formula  system  method  remark  excess specific resistance relative to the clean boundary [fΩ m²]  ASR (area-specific resistance) [fΩ m²]  ⟨R⟩, average electron reflection probability [%]  ballistic Landauer conductance per unit area [×10¹⁵ S/m²]
Al at the Σ3 (111)[1-10] symmetric tilt grain boundary in bcc W  sitting substitutionally on W positions, solute excess counted as 1.44 solute atoms per nm²  PBEsol + spin-orbit coupling + Landauer transport  the same calculation in r2SCAN missed its lab check on pure metals' clean boundaries; the functionals differ widely on the added resistance; may not be converged  0.14  1.58  55.5  0.3517